TASK on r2SCAN geometries run on Te-site-doped ZnTe (F-43m) with 5.6×10²⁰ Sb atoms per cm³ (3.12% of that sublattice), neutral dopants in a periodic supercell, lattice constants fixed at the undoped r2SCAN+rVV10 values, without SOC (remark: the same calculation in HSE06 missed its lab check) finished: calculated change in the band gap on doping (between the host-like band edges) = -0.114 eV
PW6B95-D3(BJ)//ωB97X-D3(BJ) run on gas-phase proton-transfer reaction BCl(OH)2 + H2O → B(OH)3 + HCl finished: reaction enthalpy at 298 K = -42.9 kJ/mol
DFT-r2SCAN run on a-Ga-Zn-O (cation ratio Ga:Zn = 1:2), O atom (bonded to 2 Ga and 1 Zn; 2.92 Å from the defect) at interstitial H (charge -1; as H on metal; nearest metals Zn at 1.6 Å, Zn at 1.7 Å, Ga at 2.5 Å, Zn at 2.9 Å and Zn at 2.9 Å) (remark: not checked against measurements; a learned potential made the glass; usually not the lowest form at this charge; includes a lasting rearrangement of the glass; without the cell's charged background, about 0.2 eV higher per unit of positive charge; with the core hole its sign may differ) finished: initial-state O 1s binding-energy shift (relative to its element's mean in the defect-free film) = 0.12 eV, initial-state O 1s binding-energy shift (relative to the same atom without the defect) = 0.18 eV
PBEsol (partly with r2SCAN force constants) + T-matrix and Boltzmann transport run on C (space group Fd-3m), substitutional Co dopant, defect conc. 1E20/cm3, q = -2, 3 unpaired e⁻, excl. free-carrier scattering (remark: the same calculation in r2SCAN missed its lab check on dopants that give free carriers; leaves out scattering by the defect's spin or reorientation; from a small supercell, whose images affect the defect strongly) finished: lattice thermal conductivity at 300 K (with only the defect's mass change) = 665 W/(m K), lattice thermal conductivity at 300 K (with only the defect's force-constant change) = 911 W/(m K)